We ran r2SCAN meta-GGA on a Ga atom (bonded to 5 O; 2.85 Å from the defect) at interstitial H (charge -1; as a hydroxyl; nearest metals Ga at 2.5 Å, In at 2.7 Å, Ga at 2.9 Å, In at 2.9 Å and Ga at 3.1 Å) in amorphous 2:3:1 indium-gallium-zinc oxide (remark: such values missed their lab check; a learned potential made the glass; metals trap two of the electrons, and in HSE06 such forms are almost never as stable as charge +1) and found that its nuclear quadrupole coupling constant C_Q of ⁷¹Ga is -26.1 MHz and its quadrupole asymmetry parameter η is 0.52.

When a Ga atom (bonded to 4 O; 3.15 Å from the defect) at an O vacancy holding two H (charge +2; as one H on metal and a hydroxyl; the missing O was bonded to 3 Ga; nearest metals Ga at 1.8 Å, Ga at 2.1 Å, Ga at 2.1 Å, Ga at 3.1 Å and Ga at 3.6 Å) in amorphous oxide of In and Ga in the atomic ratio 1:5 is calculated with r2SCAN meta-GGA (remark: such values missed their lab check; a learned potential made the glass), the nuclear quadrupole coupling constant C_Q of ⁷¹Ga is -17.7 MHz and the quadrupole asymmetry parameter η is 0.14.

When a Ga atom (bonded to 4 O and 1 H; to 5 O without the defect; 1.77 Å from the defect) at an O vacancy holding two H (charge 0; as two H on metals; the missing O was bonded to 2 Ga and 2 Zn; nearest metals Zn at 1.7 Å, Ga at 2.0 Å, Ga at 2.2 Å, Zn at 2.4 Å and Zn at 3.5 Å) in amorphous oxide of Ga and Zn in the atomic ratio 2:1 is calculated with HSE06 on r2SCAN geometries (remark: such values missed their lab check; a learned potential made the glass), the nuclear quadrupole coupling constant C_Q of ⁷¹Ga is 23.1 MHz.

When a Ga atom (bonded to 5 O; to 4 O without the defect; 2.36 Å from the defect) at interstitial H (charge -1; as a hydroxyl; nearest metals Ga at 2.4 Å, Ga at 2.5 Å, Ga at 2.5 Å, Ga at 2.6 Å and Zn at 2.6 Å) in amorphous oxide of Ga and Zn in the atomic ratio 5:1 is calculated with r2SCAN meta-GGA (remark: such values missed their lab check; a learned potential made the glass; metals trap two of the electrons; includes a lasting rearrangement of the glass), the nuclear quadrupole coupling constant C_Q of ⁷¹Ga is -22.2 MHz and the quadrupole asymmetry parameter η is 0.35.